First-principles data

According to rev-vdW-DF2, atomic Br adsorbed on Si-terminated Mo5Si3(110) (remark: this method missed its lab check on binding energies) has a harmonic Gibbs free energy of adsorption at 10 Pa and 200 °C of -2.47 eV, a harmonic Gibbs free energy of adsorption at 10 Pa and 300 °C of -2.26 eV and a harmonic Gibbs free energy of adsorption at 10 Pa and 400 °C of -2.06 eV.
According to a mean-field microkinetic model on rev-vdW-DF2 (worse than guessing on published processes), thermal ALD of Al3Sc on Al/Sc-terminated Al3Sc(111) from Sc(Me-amd)Cp2, then AlI3, then H2 (doses: 10 Pa for 2 s then 100 Pa for 10 s then 100 Pa for 10 s, with 5 s purges, Me-amd: N,N'-dimethylacetamidinate) (remark: this model missed its lab check; the model has no sink for the precursor's carbon, so any that stays limits growth; saturation is unsure, as dense layers rebuild the surface; etching, with solid ScN favoured; that may be false, as this functional puts deposition too far uphill; the outcome rests on a by-product's vapour pressure, which is very unsure) has a net GPC (Al, 300 °C) of -3.9 atoms/nm² and a net GPC (Sc, 300 °C) of -1.3 atoms/nm².
At the r²SCAN level, Cl migration by the vacancy mechanism in rutile SnO2 in P42/mnm (path: the lowest for long-range travel, on O's site, paired with a vacancy of O, charge +3) (remark: not checked against measurements) shows a barrier height for migration of 1.83 eV.
At the DD-PBE0 level, F on O's site in amorphous In-Ga-Zn oxide (In:Ga:Zn = 1:1:2) (remark: a learned potential made the glass; not checked against measurements; some of its traps are shallow in r2SCAN, and may ionise in a larger cell) shows a SD of the (+1/-1) CTL over sites of 0.32 eV.
At the r²SCAN+rVV10//rev-vdW-DF2 level, the surface step OH* -> H* + O* on MnP-type RhSi (011), Si-terminated, in the b < a < c axis setting (remark: not checked against measurements) shows an energy of reaction with all species adsorbed separately of 1.16 eV.
At the scalar-relativistic Hartree-Fock level, an isolated pair of neutral Si and Zr atoms (lowest electronic state found, relative to the separate atoms) (remark: not checked against measurements) shows an energy relative to the separated atoms at R = 1.1 Å of 75.50 eV, an energy relative to the separated atoms at R = 1.2 Å of 49.49 eV, an energy relative to the separated atoms at R = 1.3 Å of 32.49 eV, an energy relative to the separated atoms at R = 1.4 Å of 21.58 eV, an energy relative to the separated atoms at R = 1.5 Å of 14.22 eV and an energy relative to the separated atoms at R = 1.6 Å of 9.089 eV.
According to ωB97X-D3(BJ), the reactant complex of the gas-phase oxidative addition RhCp + CH4 → RhH(CH3)Cp (triplet multiplicity) has a ΔS(298 K, 1 bar) relative to separated reactants of -104.7 J/(mol K), a net charge of the first reactant fragment from Hirshfeld population analysis of -0.06 e and a net spin population (α − β) on the first reactant moiety of 1.90.
According to CCSD(T)//ωB97X-D3(BJ), the gas-phase ligand exchange ScBr3 + Zn(C2H5)2 → Sc(C2H5)Br2 + Zn(C2H5)Br (remark: not checked against measurements) has an enthalpy change from reactants to products at 298 K of 23.8 kJ mol⁻¹.